Computed values

With GGA-PBEsol, we obtain for AcScWO6 (P312) a θD from elastic constants of 365.9 K.

Calculations on BaLa2Ir (R3m) with HSE yield an E_form of -0.50 eV/atom.

Calculations on Ga4PSb3 (P3m1) with GGA-PBEsol yield an atomic volume of 26.3 A^3/atom.

With r²SCAN, we obtain for CsCdP (P63/mmc) a lowest zone-centre optic mode frequency (negative when imaginary) of 42.04 cm^-1, an orientation-averaged phonon thermal conductivity at 300 K of 1.954 W/mK, a lattice thermal conductivity perpendicular to the c axis at 300 K of 2.450 W/mK, a κL along the c axis at 300 K of 0.961 W/mK and a mean κ_lat of the monoisotopic crystal at T = 300 K of 1.973 W/mK.

With r²SCAN, we obtain for LuSbO2 (C2/m) an atomic volume of 16.7 A^3/atom.

Calculations on Sc2AuIn (P4/mmm) (under an applied pressure of 0.5 GPa) with PET-OMat-S (machine-learned potential) (remark: without LO-TO splitting) yield a highest-frequency Γ mode without LO–TO splitting of 219 cm^-1.

With r²SCAN, we obtain for CoAsTe (Pmn21) an atomic volume of 18.4 A^3/atom.

Calculations on CaAg2La (Fm-3m) with GGA-PBEsol yield an E_form of -0.29 eV/atom.